Simulation summary

Formula; System; Functional; Remark; Ionization energy of occupied level 37, counted from the highest, degenerate levels grouped [eV]; Ionization energy of occupied level 38, counted from the highest, degenerate levels grouped [eV]
gaseous Co(CO)2(NO)(thf); name: dicarbonyl(nitrosyl)(tetrahydrofuran)cobalt; G0W0@ωB97X-D3(BJ)//ωB97X-D3(BJ); "not checked against measurements; spin-contaminated"; 33.8; 34.8